LAK run on L12 Mn3Pt, -1.2% uniaxial strain along [110] finished: D(E) averaged from about 0.2 eV below to about 0.2 eV above E_F = 0.635 states/eV per atom, mean Fermi speed = 3.737 10⁵ m/s, spin polarisation near the Fermi level = -51.20 %, highest spin magnetic moment among all atomic sites = 3.969 μ_B; vs expt.: unstrained Mn3Pt (cubic, Pm-3m): ordered moment 3 μB (for Mn, 77 K)
GGA-PBEsol run on Fe5Ni (P4/mmm) (remark: not the ground state) finished: total magnetic moment per atom = 2.03 μB per atom
PET-OMAD-S+D3(BJ) (machine-learned potential) run on Cd1 I6 Pb2 (No. 162) (remark: without LO-TO splitting) finished: top zone-centre optical mode = 123 cm⁻¹
HSE run on Na3LiCl2I2 (C2) finished: computed band gap = 4.80 eV
mBJ run on B2 Mg1 S3 Se1 (No. 8), +0.75% biaxial strain in the (100) plane finished: computed band gap = 2.91 eV
GGA-PBEsol run on HfSnO4 (Cmmm) finished: static dielectric constant κ = 17.9
r2SCAN+D4 run on Cd1 In1 La2 (No. 123) finished: D(E) averaged from about 0.2 eV below to about 0.2 eV above E_F = 0.987 states/eV per atom, mean Fermi speed = 2.594 10⁵ m/s
GGA-PBEsol run on V2AlZn2 (P1) finished: D(E) averaged from about 0.4 eV below to about 0.4 eV above E_F = 0.772 states/eV per atom, maximum zone-centre vibrational frequency of the computational cell = 342.9 cm⁻¹
GGA-PBEsol run on Al3 Mn1 Rh2 (No. 123), +3% biaxial strain in the (110) plane finished: D(E) averaged from about 0.2 eV below to about 0.2 eV above E_F = 0.436 states/eV per atom, spin polarisation near the Fermi level = -19.34 %, highest spin magnetic moment among all atomic sites = 2.027 μ_B, E_strain = 21.35 meV atom⁻¹, average in-plane normal stress (+ tensile, − compressive) = 8.110 GPa
r²SCAN run on Li2LaAgI6 (P-3m1) finished: density = 3.200 g/cm^3, mean distance to the closest neighbouring atom = 2.783 Å, a-axis lattice constant = 8.919 Å, lattice constant c = 7.697 Å, mean distance between the lithium site and the 12 closest atoms = 4.880 Å
MACE-MPA-0 (machine-learned potential) run on Ga1 Ir2 Zr1 (No. 123) finished: minimum optical phonon frequency ω_min at the Γ point (imaginary modes negative) = 58.16 cm⁻¹
GGA-PBEsol run on zinc-blende MgTe, +1.6% uniaxial strain along [001] finished: minimum optical phonon frequency ω_min at the Γ point (imaginary modes negative) = 237.6 cm⁻¹, lattice thermal conductivity at 300 K, averaged over x, y and z = 11.30 W/mK, lattice thermal conductivity perpendicular to the c axis at 300 K = 11.12 W/mK, lattice thermal conductivity in the c direction at 300 K = 11.68 W/mK, directionally averaged lattice thermal conductivity at 300 K without isotope scattering = 11.66 W/mK